Relaxed structures from a DFT study of W on Zn's site in Zn2SnO4 (P4122)

They can include metastable forms and reference structures, such as a clean host or a free molecule. Learned potentials proposed many of the starting structures, and made any amorphous part.

A periodic cell (O64Sn16WZn31, charge +1, net moment 1 μB), relaxed in DD-RSH-CAM:
112
Lattice="6.133 6.133 -8.6148 6.133 -6.133 -8.6148 -6.133 6.133 -8.6148" pbc="T T T"
O 6.01 4.599 -23.655
Zn 4.653 6.12 -23.605
O 4.537 3.212 -21.644
O 4.552 6.057 -21.574
Sn 3.067 4.686 -21.533
Zn 6.133 4.734 -21.53
O 7.715 3.207 -21.435
Zn 4.578 7.683 -20.422
O 2.943 4.532 -19.477
Sn 7.567 3.074 -19.388
O 6.219 4.562 -19.435
O 2.908 1.578 -19.274
O 6.213 1.58 -19.323
O 9.05 1.594 -19.264
O 2.92 7.722 -19.27
Zn 4.603 4.603 -18.296
O 1.542 0.114 -17.255
O 7.704 0.064 -17.275
O 10.751 0.16 -17.257
O 1.51 2.846 -17.312
O 7.71 2.944 -17.325
O 1.573 6.215 -17.278
O 1.588 9.065 -17.326
O 4.562 0.059 -17.179
Sn 3.123 1.428 -17.234
Zn 6.124 1.383 -17.23
Sn 9.116 1.458 -17.221
O 4.55 6.223 -17.172
Sn 3.063 7.579 -17.22
O 4.524 2.933 -17.128
Zn 7.646 4.612 -16.154
Zn 1.539 4.636 -16.107
Zn 1.543 10.668 -16.114
O -0.051 1.617 -15.237
O 3.207 1.584 -15.19
O 9.368 1.558 -15.181
O 3.197 7.722 -15.172
Zn 4.749 -0.008 -15.058
O 6.045 1.579 -15.134
Sn 4.684 3.069 -15.07
Zn 4.732 6.139 -15.074
Zn -1.399 6.158 -15.069
O -0.089 7.727 -15.128
Sn -1.453 9.206 -15.081
O 3.195 -1.595 -14.967
O 9.335 -1.57 -14.976
Sn -1.506 3.106 -15.043
O -0.114 4.546 -15.028
O 3.189 4.531 -14.972
O 6.031 4.561 -15.018
Zn 1.624 1.548 -13.956
Zn 7.654 1.543 -13.971
Zn 1.546 7.683 -13.998
O 4.538 -2.935 -13.015
O 4.551 -0.093 -12.964
O -1.602 3.192 -13.02
O 4.537 3.203 -13.023
O -1.587 6.04 -12.979
O 4.551 6.045 -12.96
Sn 3.062 -1.452 -12.919
Zn 6.126 -1.398 -12.923
O 1.572 -0.088 -12.877
O 7.71 -0.097 -12.858
Zn -0.003 4.741 -12.913
Sn 3.062 4.682 -12.923
Zn 6.126 4.734 -12.924
O 1.574 6.042 -12.874
O 7.728 -2.942 -12.822
O 1.585 3.198 -12.823
O 7.725 3.203 -12.814
Zn -1.532 7.682 -11.867
Zn 4.514 7.683 -11.876
Zn 4.579 1.548 -11.842
O 2.929 -1.597 -10.869
O -3.205 4.547 -10.865
O 2.93 4.541 -10.872
Sn 7.628 -3.048 -10.8
O 6.238 -1.605 -10.806
Zn 1.39 0.006 -10.764
Zn 7.52 0.012 -10.765
Sn 1.448 3.063 -10.766
Sn 7.581 3.061 -10.762
O 0.09 4.55 -10.827
O 6.242 4.575 -10.812
Zn 1.379 6.129 -10.782
O 0.087 1.58 -10.713
O 2.928 1.593 -10.665
O 6.214 1.583 -10.711
O 6.204 -4.547 -10.622
Zn 4.588 4.509 -9.75
Zn 4.578 -1.498 -9.729
Zn -1.534 4.552 -9.694
O 1.573 0.095 -8.667
O 1.59 2.929 -8.717
W 6.108 -4.693 -8.605
O 4.55 0.086 -8.559
Zn -0.006 1.401 -8.611
Sn 3.061 1.45 -8.616
Zn 6.129 1.397 -8.612
O 4.567 -3.255 -8.514
O -1.597 2.925 -8.507
O 4.535 2.94 -8.515
Zn 1.526 4.556 -7.53
O 3.206 1.599 -6.568
O -0.095 1.578 -6.509
Sn -1.456 3.061 -6.458
O 3.171 -1.595 -6.357
O -0.096 4.547 -6.396
Zn 1.546 1.542 -5.411
Sn 3.056 -1.445 -4.301
O 1.572 -0.079 -4.254
Zn 1.467 -0.026 -2.2
